According to HSEsol, Sc16PoTe8S15 [Cmm2] has a calculated bandgap energy of 1.40 eV.
At the evGW0 level, WSi<sub>2</sub>N<sub>4</sub> [R3m] shows a calculated bandgap energy of 2.82 eV.
At the DD-r²SCANH with spin-orbit coupling level, KNbO2 [P63/mmc] shows a calculated bandgap energy of 1.99 eV.
According to HSE06, BaCa7Cd2O10 [R-3m] has a calculated bandgap energy of 3.90 eV.
At the GW (G0W0@r²SCAN) level, NaAlHfO4 [Pnma] (start: r²SCAN) shows a calculated bandgap energy of 7.05 eV.
At the HSE06 level, LiSiC [P-3m1] shows a calculated bandgap energy of 0.00 eV.
At the HSE06 level, NaLaTa<sub>2</sub>O<sub>7</sub> [P4<sub>1</sub>22] shows a calculated bandgap energy of 3.38 eV.
At the HSE06+D3 level, SiS2-type BeBr<sub>2</sub> shows a calculated bandgap energy of 6.54 eV.
At the HSE06 level, In<sub>2</sub>GeS<sub>2</sub> [P-3m1] shows a calculated bandgap energy of 1.02 eV.
According to r²SCAN, KHf<sub>3</sub>TaSb<sub>2</sub>S<sub>12</sub> [P2] has a calculated bandgap energy of 1.44 eV.
According to DD-r²SCANH with spin-orbit coupling, LaTaO4 [I41/a] has a calculated bandgap energy of 7.39 eV.
According to DD-r²SCANH with spin-orbit coupling, ZrWTeO<sub>8</sub> [C2] has a calculated bandgap energy of 5.30 eV.